Calculated properties

Calculations on ZnCdNbN₃ (Cm) with SevenNet-0+D3(BJ) (machine-learned potential) yield a Voigt–Reuss–Hill shear modulus of 36.02 GPa, a VRH-averaged elastic modulus E of 98.55 GPa, a ν (Hill average) of 0.368, a speed of sound (longitudinal, polycrystalline) of 5.294 km/s, a transverse sound velocity vt of the polycrystalline aggregate of 2.421 km/s and a ΘD (elastic) of 336.4 K.
With optB88-vdW, we obtain for Ag₂AuGa₄ (C2/m) an average DOS within approximately ±0.2 eV of the Fermi level of 0.319 states/eV per atom.
Calculations on MgAuSb (F-43m) with GW (G0W0 from PBEsol) yield a computed E_gap of 0.00 eV.
With r2SCAN+D3(BJ), we obtain for C₆F₄I₂ (P2₁/c) a me* of 0.78 m₀.
With HSE06 hybrid DFT, we obtain for Ca3CoC4 (C2/m) an average DOS within approximately ±0.2 eV of the Fermi level of 0.208 states/eV per atom.
Calculations on K2TaSBr5 (I4mm) with CAM-B3LYP yield a computed smallest valence-to-conduction band gap at the same k-point of 5.705 eV.
With r2SCAN+SOC, we obtain for V6CuTeSe (P-6) an average DOS within approximately ±0.2 eV of the Fermi level of 0.873 states/eV per atom.
Calculations on VRu7 (Fm-3m) (on the lattice of VNi7) with HISS yield a computed E_gap of 0.00 eV.
With r2SCAN meta-GGA, we obtain for ZrNbSiGe (Pmmm) ((100)-plane biaxial strain: -0.5%) a unit-cell edge length a of 3.779 Å, a lattice parameter b of 3.805 Å, a c-axis lattice parameter of 4.829 Å, a crystallographic density Dx of 6.812 g cm⁻³, a mean nearest-neighbor separation of 2.681 Å and a minimum distance from Si to its nearest neighbors of 2.681 Å.
With HSE06 hybrid DFT, we obtain for ZrRhAl₅ (P4/mmm) an average DOS within approximately ±0.2 eV of the Fermi level of 0.233 states/eV per atom.
With PBE0, we obtain for ordered Cs₀.₅K₁.₅S (Fmmm) (remark: doubtful: it includes the strain energy of another functional's geometry) a total-energy difference E − E(ordered P-4m2) of -1.661 meV atom⁻¹.
With optPBE-vdW, we obtain for Ni₃Pt₅Si₄ (C2) an average DOS within approximately ±0.4 eV of the Fermi level of 0.404 states/eV per atom and an E_rel (reference: I-42m ordering, 75% unlike pairs) of 20.01 meV atom⁻¹.
With r2SCAN meta-GGA, we obtain for Au₁₂InSn₂ (I4/m) a cell volume per atom of 18.5 Å3/atom.
With DFT-LDA, we obtain for VCd₃ (Pm-3m) (with the lattice vectors of NbCd₃) an average DOS within approximately ±0.2 eV of the Fermi level of 0.748 states/eV per atom, a mean magnitude of the group velocity on the Fermi surface of 2.753 10⁵ m/s and a largest local magnetic moment (spin contribution) of 0.000 μ_B.
Calculations on rock-salt LaP (Fm-3m) with PBEsol+SOC yield a computed E_gap of 0.00 eV.
Calculations on In₅GaP₅As (P3m1) with GGA-PBEsol (remark: doubtful: the gap is so narrow that the bands may be crossed or inverted) yield a computed E_gap of 0.13 eV.
With r2SCAN meta-GGA, we obtain for YRu2GeP (I4mm) an average DOS within approximately ±0.2 eV of the Fermi level of 0.328 states/eV per atom.
Calculations on InGaAl2BSb5 (Cm) with HSE06 hybrid DFT yield a computed E_gap of 0.65 eV.
With GGA-PBEsol, we obtain for Hg₂Cd₅S₇ (I-4m2) (remark: without LO-TO splitting) a top zone-centre optical mode of 286 cm⁻¹.
With r2SCAN+D3(BJ), we obtain for TiPt₂S₅Se (P3m1) ((0001) in-plane biaxial strain of +2%, no out-of-plane cell relaxation) a mean nearest-neighbor separation of 2.429 Å, a minimum distance from Ti to its nearest neighbors of 2.440 Å and a longest Ti–X distance (X = first-shell neighbor) of 2.588 Å.
Calculations on UWB₄ (Cmmm) with r2SCAN meta-GGA yield an average DOS within approximately ±0.4 eV of the Fermi level of 0.485 states/eV per atom, a degree of spin polarisation around EF of 28.16 % and a largest local magnetic moment (spin contribution) of 1.564 μ_B.
With GGA-PBEsol, we obtain for CuBSeS (P-4) a mh* (harmonic average over directions) of 0.537 m₀.
Calculations on MnPt₃Ni₄ (P4/mmm) ((001)-plane biaxial strain: +0.5%) with GGA-PBEsol (remark: not the ground state) yield an average DOS within approximately ±0.2 eV of the Fermi level of 1.461 states/eV per atom, a degree of spin polarisation around EF of -18.87 %, a largest local magnetic moment (spin contribution) of 3.300 μ_B, a magnetocrystalline anisotropy energy (MAE, easy axis positive) of 0.304 meV atom⁻¹, a Ku of 3.878 MJ/m³ and an atomic orbital magnetic moment (most magnetic element) of 0.005 μ_B.
With r2SCAN meta-GGA, we obtain for Pt₂CuAl (P2/m) an average DOS within approximately ±0.2 eV of the Fermi level of 0.432 states/eV per atom and a mean magnitude of the group velocity on the Fermi surface of 5.309 10⁵ m/s.
Calculations on MgLaCo₂Sb₂ (P-3m1) with PET-OMat-S (machine-learned potential) yield a compression modulus of 81 GPa.
Calculations on Zr4TaN4 (I4/m) with SOGGA yield a reflectivity at 589 nm of 62.35 %, a refractive index at a wavelength of 589 nm of 2.820, a 589 nm extinction coefficient of 3.920, a refractive index at a wavelength of 193 nm of 2.263 and a 193 nm extinction coefficient of 1.667.
Calculations on CdSn3S3Te (R3m) with HSEsol yield a computed smallest valence-to-conduction band gap at the same k-point of 1.853 eV.
With HSE06 hybrid DFT, we obtain for Sc₂In₂P₃F₃ (C2) (uniaxially strained by +3% along [010]) a unit-cell edge length a of 11.53 Å, a lattice parameter b of 6.098 Å, a c-axis lattice parameter of 6.766 Å, a crystallographic density Dx of 3.782 g cm⁻³, a mean nearest-neighbor separation of 2.266 Å and a minimum distance from P to its nearest neighbors of 2.450 Å.
With HSE06 hybrid DFT, we obtain for AgGa₂PSe₂ (I-4m2) a cell volume per atom of 23.4 Å3/atom.
With GGA-PBEsol, we obtain for FeMn4In5 (P4/mmm) a magnetic moment of 1.34 μB/atom.
Calculations on SnSSe (Ima2) (Ima2 order with 57% unlike pairs) with PET-OMat-S+D3(BJ) (machine-learned potential) yield an E_rel (reference: Ima2 ordering, 71% unlike pairs) of -2.100 meV atom⁻¹.
With GGA-PBEsol, we obtain for W₂Ir₃Co₃ (P-6m2) ((11-20)-plane biaxial strain: +0.75%) an average DOS within approximately ±0.2 eV of the Fermi level of 0.714 states/eV per atom, a degree of spin polarisation around EF of 11.00 %, a largest local magnetic moment (spin contribution) of 0.572 μ_B, a ΔE vs. the undeformed cell of 2.900 meV atom⁻¹ and an average of the two in-plane principal stresses (tension taken as positive) of 4.867 GPa.